DFT results

With r²SCAN, we obtain for a Zn atom (neighbours O at 1.94, 1.94 and 1.98 Å; nearest metal Zn at 2.93 Å; 1.85 Å from the defect) with the most spin in its sphere at an O vacancy (charge +1; the missing O was bonded to 1 In and 3 Zn; nearest metals Zn at 1.9 Å, Zn at 2.0 Å, Zn at 2.4 Å, In at 2.6 Å and Zn at 3.1 Å) in a-In-Zn-O (cation ratio In:Zn = 1:3) (remark: a learned potential made the glass; it may ionize in a larger cell; this form is never the stable one in HSE06) a net s spin on the atom (in its PAW sphere) of 0.035 electrons, a net p spin on the atom (in its PAW sphere) of 0.031 electrons and a net d spin on the atom (in its PAW sphere) of 0.004 electrons.

Calculations on an In atom (neighbours O at 2.10, 2.11, 2.11, 2.19 and 2.21 Å; nearest metal Ga at 3.12 Å; 5.01 Å from the defect) at an O vacancy (charge +1; the missing O was bonded to 3 In and 1 Ga; nearest metals In at 1.7 Å, Ga at 2.0 Å, In at 2.5 Å, In at 2.5 Å and Zn at 3.3 Å) in low-density amorphous InGaZnO4 (5.53 g/cm³) with r²SCAN (remark: a learned potential made the glass; this form is never the stable one in HSE06) yield a net s spin on the atom (in its PAW sphere) of 0.005 electrons, a net p spin on the atom (in its PAW sphere) of 0.002 electrons and a net d spin on the atom (in its PAW sphere) of 0.001 electrons.

Calculations on a Ga atom (neighbours O at 1.81, 1.82, 1.83 and 1.92 Å; nearest metal Ga at 2.87 Å; 3.07 Å from the defect) at an O vacancy (charge +1; the missing O was bonded to 2 Ga and 1 Zn; nearest metals Ga at 1.9 Å, Ga at 1.9 Å, Zn at 2.6 Å, Ga at 3.1 Å and Ga at 3.3 Å) in a-Ga-Zn-O (cation ratio Ga:Zn = 5:1) with LAK on r2SCAN geometries (remark: a learned potential made the glass; this form is never the stable one in HSE06) yield a net s spin on the atom (in its PAW sphere) of -0.002 electrons, a net p spin on the atom (in its PAW sphere) of -0.004 electrons and a net d spin on the atom (in its PAW sphere) of 0.000 electrons.

With LAK on r2SCAN geometries, we obtain for an In atom (neighbours O at 2.14, 2.20, 2.23 and 2.39 Å; nearest metal Zn at 3.21 Å; 1.85 Å from the defect) with the most spin in its sphere at an O vacancy (charge +1; the missing O was bonded to 1 In, 1 Ga and 1 Zn; nearest metals In at 1.9 Å, Zn at 2.3 Å, Ga at 2.6 Å, In at 3.0 Å and In at 3.2 Å) in amorphous 2:3:1 indium-gallium-zinc oxide (remark: a learned potential made the glass; this form is never the stable one in HSE06) a net s spin on the atom (in its PAW sphere) of 0.224 electrons, a net p spin on the atom (in its PAW sphere) of 0.100 electrons and a net d spin on the atom (in its PAW sphere) of -0.006 electrons.

Calculations on an In atom (neighbours O at 2.10, 2.12, 2.23, 2.24 and 2.26 Å; nearest metal Ga at 3.11 Å; 1.98 Å from the defect) at an O vacancy holding one H (charge 0; as H on metal; the missing O was bonded to 1 In, 1 Ga and 2 Zn; nearest metals In at 2.0 Å, In at 2.0 Å, Zn at 2.1 Å, Ga at 2.6 Å and Zn at 3.3 Å) in amorphous 1:1:2 indium-gallium-zinc oxide with r²SCAN (remark: a learned potential made the glass; it may ionize in a larger cell; this form is never the stable one in HSE06) yield a net s spin on the atom (in its PAW sphere) of 0.044 electrons, a net p spin on the atom (in its PAW sphere) of 0.029 electrons and a net d spin on the atom (in its PAW sphere) of 0.009 electrons.

With LAK on r2SCAN geometries, we obtain for an In atom (neighbours O at 2.09, 2.18, 2.20, 2.22 and 2.23 Å; nearest metal Ga at 3.26 Å; 2.3 Å from the defect) at an O vacancy (charge +1; the missing O was bonded to 2 In and 1 Ga; nearest metals Ga at 1.9 Å, In at 2.2 Å, In at 2.3 Å, Zn at 2.9 Å and In at 3.7 Å) in amorphous 1:2:1 indium-gallium-zinc oxide (remark: a learned potential made the glass; this form is never the stable one in HSE06) a net s spin on the atom (in its PAW sphere) of 0.005 electrons, a net p spin on the atom (in its PAW sphere) of 0.004 electrons and a net d spin on the atom (in its PAW sphere) of 0.005 electrons.

Calculations on an In atom (neighbours O at 2.09, 2.12, 2.16, 2.24 and 2.27 Å; nearest metal Ga at 2.87 Å; 3.78 Å from the defect) at an O vacancy (charge +1; the missing O was bonded to 2 Ga and 1 Zn; nearest metals Ga at 1.7 Å, Ga at 1.7 Å, Zn at 2.0 Å, Zn at 3.1 Å and Zn at 3.5 Å) in amorphous 1:3:6 indium-gallium-zinc oxide with HSE06 on r2SCAN geometries (remark: a learned potential made the glass; this form is never the stable one in HSE06) yield a net s spin on the atom (in its PAW sphere) of 0.004 electrons, a net p spin on the atom (in its PAW sphere) of 0.002 electrons and a net d spin on the atom (in its PAW sphere) of 0.000 electrons.

Calculations on an In atom (neighbours O at 2.04, 2.16, 2.31 and 2.41 Å; nearest metal Zn at 3.22 Å; 1.83 Å from the defect) with the most spin in its sphere at an O vacancy (charge +1; the missing O was bonded to 1 In and 3 Zn; nearest metals In at 1.8 Å, Zn at 1.9 Å, Zn at 2.2 Å, Zn at 2.6 Å and Zn at 3.3 Å) in amorphous In-Zn oxide (In:Zn = 1:1) with r²SCAN (remark: a learned potential made the glass; it may ionize in a larger cell; this form is never the stable one in HSE06) yield a net s spin on the atom (in its PAW sphere) of 0.115 electrons, a net p spin on the atom (in its PAW sphere) of 0.072 electrons and a net d spin on the atom (in its PAW sphere) of 0.001 electrons.

With HSE06 on r2SCAN geometries, we obtain for a Zn atom (neighbours O at 1.95, 1.97, 1.97 and 1.98 Å; nearest metal Zn at 2.85 Å; 3.56 Å from the defect) at interstitial H (charge 0; as H on metal; nearest metals Zn at 1.7 Å, Zn at 1.9 Å, Ga at 2.9 Å, Zn at 3.6 Å and Ga at 3.7 Å) in a-Ga-Zn-O (cation ratio Ga:Zn = 1:2) (remark: a learned potential made the glass; the structure isn't a minimum in HSE06; this form is never the stable one in HSE06) a net s spin on the atom (in its PAW sphere) of -0.001 electrons, a net p spin on the atom (in its PAW sphere) of -0.001 electrons and a net d spin on the atom (in its PAW sphere) of 0.001 electrons.

Calculations on an In atom (neighbours O at 2.09, 2.13, 2.16, 2.18 and 2.21 Å; nearest metal Zn at 2.97 Å; 4.91 Å from the defect) at an O vacancy (charge +1; the missing O was bonded to 1 In and 4 Zn; nearest metals Zn at 2.0 Å, Zn at 2.0 Å, Zn at 2.0 Å, In at 2.5 Å and Zn at 2.7 Å) in a-In-Zn-O (cation ratio In:Zn = 1:5) with LAK on r2SCAN geometries (remark: a learned potential made the glass; it may ionize in a larger cell; this form is never the stable one in HSE06) yield a net s spin on the atom (in its PAW sphere) of 0.002 electrons, a net p spin on the atom (in its PAW sphere) of 0.000 electrons and a net d spin on the atom (in its PAW sphere) of 0.000 electrons.

Calculations on an H atom (neighbours Ga at 1.71 Å (which has 3 O), In at 1.99 Å (5 O); nearest O at 2.65 and 2.70 Å) at an O vacancy holding one H (charge 0; as H on metal; the missing O was bonded to 1 In and 2 Ga; nearest metals Ga at 1.6 Å, Ga at 1.9 Å, In at 2.5 Å, Zn at 3.3 Å and In at 3.5 Å) in amorphous In-Ga-Zn oxide (In:Ga:Zn = 1:3:2) with HSE06 on r2SCAN geometries (remark: a learned potential made the glass; it may ionize in a larger cell; this form is never the stable one in HSE06) yield a net s spin on the atom (in its PAW sphere) of 0.038 electrons.

Calculations on a Ga atom (neighbours O at 1.81, 1.82 and 1.87 Å; nearest metal Ga at 2.74 Å; 1.84 Å from the defect) at an O vacancy (charge +1; the missing O was bonded to 3 Ga; nearest metals Ga at 1.8 Å, Ga at 2.2 Å, Ga at 2.4 Å, Ga at 3.4 Å and Ga at 3.5 Å) in a-In-Ga-O (cation ratio In:Ga = 1:5) with r²SCAN (remark: a learned potential made the glass; this form is never the stable one in HSE06) yield a net s spin on the atom (in its PAW sphere) of 0.037 electrons, a net p spin on the atom (in its PAW sphere) of 0.069 electrons and a net d spin on the atom (in its PAW sphere) of 0.020 electrons.

With LAK on r2SCAN geometries, we obtain for a Zn atom (neighbours O at 1.96, 1.97, 1.99 and 2.07 Å; H at 1.73 Å; nearest metal Zn at 2.93 Å; 1.73 Å from the defect) at interstitial H (charge 0; as H on metal; nearest metals Zn at 1.7 Å, Zn at 1.8 Å, Zn at 2.4 Å, Zn at 2.7 Å and Zn at 3.4 Å) in amorphous Ga-Zn oxide (Ga:Zn = 1:5) (remark: a learned potential made the glass; the structure isn't a minimum in HSE06; this form is never the stable one in HSE06) a net s spin on the atom (in its PAW sphere) of -0.014 electrons, a net p spin on the atom (in its PAW sphere) of -0.005 electrons and a net d spin on the atom (in its PAW sphere) of 0.101 electrons.

With LAK on r2SCAN geometries, we obtain for a Ga atom (neighbours O at 1.78, 1.86, 1.87 and 1.89 Å; nearest metal Ga at 3.14 Å; 6.7 Å from the defect) at an O vacancy holding one H (charge 0; as H on metal; the missing O was bonded to 3 Ga; nearest metals Ga at 1.7 Å, Ga at 1.8 Å, Ga at 2.4 Å, Ga at 3.0 Å and Ga at 3.2 Å) in amorphous Ga2O3 (remark: a learned potential made the glass; this form is never the stable one in HSE06) a net s spin on the atom (in its PAW sphere) of 0.002 electrons, a net p spin on the atom (in its PAW sphere) of 0.003 electrons and a net d spin on the atom (in its PAW sphere) of 0.002 electrons.

Calculations on a Ga atom (neighbours O at 1.82, 1.95, 1.96, 2.01 and 2.10 Å; nearest metal Ga at 3.00 Å; 5.12 Å from the defect) at an O vacancy (charge +1; the missing O was bonded to 3 Ga; nearest metals Ga at 1.7 Å, Ga at 2.4 Å, Zn at 3.3 Å, Zn at 3.4 Å and Ga at 3.5 Å) in amorphous Ga-Zn oxide (Ga:Zn = 2:1) with LAK on r2SCAN geometries (remark: a learned potential made the glass; this form is never the stable one in HSE06) yield a net s spin on the atom (in its PAW sphere) of 0.001 electrons, a net p spin on the atom (in its PAW sphere) of 0.001 electrons and a net d spin on the atom (in its PAW sphere) of 0.000 electrons.

Calculations on a Ga atom (neighbours O at 1.83, 1.84 and 1.96 Å; nearest metal Zn at 3.01 Å; 1.69 Å from the defect) with the most spin in its sphere at an O vacancy (charge +1; the missing O was bonded to 1 Ga and 2 Zn; nearest metals Ga at 1.7 Å, Zn at 2.0 Å, Zn at 2.1 Å, Zn at 2.9 Å and Zn at 3.8 Å) in a-Ga-Zn-O (cation ratio Ga:Zn = 1:1) with LAK on r2SCAN geometries (remark: a learned potential made the glass; this form is never the stable one in HSE06) yield a net s spin on the atom (in its PAW sphere) of 0.118 electrons, a net p spin on the atom (in its PAW sphere) of 0.112 electrons and a net d spin on the atom (in its PAW sphere) of 0.003 electrons.